Calculated properties

Crystal; Symmetry; System; Theory; Remark; Result
α-aluminum oxide; -; Ge–Zr complex (Ge_Al–Zr_Al), charge 0, atom: Ge with 3 O at 1.87 Å, part of the defect; PBEsol ΔSCF on r2SCAN geometries; such values missed their lab check; Ge 2p core-level binding energy shift relative to substitutional Ge on the Al site in charge state +1 -2.10 eV
diamond-cubic Ge; Fd-3m; As on Ge's site next to Sb on Ge's site, at the measured lattice, charge 0, atom: Ge with 1 As at 2.43 Å and 3 Ge at 2.45 to 2.46 Å, 2.4 Å from the defect; r2SCAN ΔSCF; "such values missed their lab check; one k-point can split like atoms by about 0.3 eV"; "Ge 2p core-level shift relative to the perfect crystal 0.03 eV; initial-state Ge 2p binding-energy shift with respect to the pristine crystal 0.08 eV; screening contribution to the Ge 2p binding-energy shift with respect to the pristine crystal -0.05 eV"
Si₀.₅Ge₀.₅ grown pseudomorphically on Si(001); -; "Ge atom (bonded to 2 Ge at 2.46 Å and 1 Si at 2.46 Å; 2.0 Å from the defect's centre; 6.5 Å into the Si0.5Ge0.5 from the interface) at a Ge vacancy (charge -1; spin moment 1 μB; 7.8 Å into the Si0.5Ge0.5 from the interface) in a stack"; PBEsol ΔSCF on HSE06 geometries; "atoms' shifts narrowly missed their lab check; one small model of the interface; the mean of any spin-split line"; shift in the germanium 2p core-electron binding energy from its mean inside the pristine Si₀.₅Ge₀.₅ -0.69 eV
zinc-blende SiGe; F-43m; B on Ge's site next to Sb on Si's site, an ordered alloy, charge 0, atom: Ge with 3 Si at 2.39 to 2.40 Å and 1 Sb at 2.64 Å, 2.6 Å from the defect; HSE06 ΔSCF on r2SCAN geometries; "such values missed their lab check; one k-point can split like atoms by about 0.3 eV"; Ge 2p core-level shift relative to the perfect crystal 0.23 eV
Ge(001)–GeO₂ interface; -; "Ge atom (bonded to 1 O at 1.82 Å and 2 Ge at 2.44 to 2.47 Å; 2.0 Å from the defect's centre; 0.8 Å into the Ge from the interface) at interstitial H (charge -1; 1.0 Å into the amorphous GeO2 from the interface) in a stack"; PBEsol ΔSCF on HSE06 geometries; "atoms' shifts narrowly missed their lab check; one small model of the interface; includes a wider rearrangement of the stack; atoms move off their sites; the H stays a proton, with its electrons on the stack's own atoms"; "ΔBE (Ge 2p, same atom, with defect minus without) -1.46 eV; Ge 2p binding-energy shift excluding final-state screening, vs. the same atom with no defect -1.15 eV; final-state (screening) contribution to the Ge 2p binding energy shift relative to the same atom in the defect-free structure -0.31 eV"
monoclinic zirconium dioxide; -; Ge–N complex (Ge_Zr–N_O), charge +3, on the O site with 3 Zr at 2.05 to 2.16 Å, atom: Ge with 4 O at 1.82 to 1.90 Å and 1 N at 1.89 Å, part of the defect; HSE06 ΔSCF on r2SCAN geometries; such values missed their lab check; Ge 2p core-level binding energy shift relative to substitutional Ge on the Zr site in charge state 0 0.70 eV
HfO2/SiO2 on Si0.75Ge0.25(001) strained to Si; -; "Ge atom (bonded to 3 Si at 2.40 to 2.48 Å; 2.0 Å from the defect's centre; 7.4 Å into the Si0.75Ge0.25 from the Si0.75Ge0.25/SiO2 interface at the channel's lower face) at a Si vacancy (charge -1; spin moment 1 μB; 7.3 Å into the Si0.75Ge0.25 from the Si0.75Ge0.25/SiO2 interface at the channel's upper face) in a stack"; PBEsol ΔSCF on HSE06 geometries; "atoms' shifts narrowly missed their lab check; one small model of the interface; the alloy is an ordered stand-in; the mean of any spin-split line"; ΔBE (Ge 2p, same atom, with defect minus without) -0.82 eV
film of SiO₂ on (001) Si₀.₇₅Ge₀.₂₅ fully strained to Si; -; "Ge atom (bonded to 4 Si at 2.41 to 2.70 Å; 2.1 Å from the defect's centre; 6.6 Å into the Si0.75Ge0.25 from the interface) at a Ge vacancy (charge -2; 7.7 Å into the Si0.75Ge0.25 from the interface) in a stack"; r2SCAN ΔSCF on HSE06 geometries; "atoms' shifts narrowly missed their lab check; one small model of the interface; the alloy is an ordered stand-in"; shift in the germanium 2p core-electron binding energy from its mean inside the pristine Si₀.₇₅Ge₀.₂₅ -1.01 eV
Si₀.₇₅Ge₀.₂₅ grown pseudomorphically on Si(001); -; "Ge atom (bonded to 4 Si at 2.39 to 2.40 Å; 3.8 Å from the defect's centre; 6.2 Å into the Si0.75Ge0.25 from the other interface) at a Ge vacancy (charge 0; 7.6 Å into the Si0.75Ge0.25 from the interface) in a stack"; PBEsol ΔSCF on HSE06 geometries; "atoms' shifts narrowly missed their lab check; one small model of the interface"; "ΔBE (Ge 2p, same atom, with defect minus without) -0.12 eV; Ge 2p binding-energy shift excluding final-state screening, vs. the same atom with no defect -0.06 eV; final-state (screening) contribution to the Ge 2p binding energy shift relative to the same atom in the defect-free structure -0.06 eV"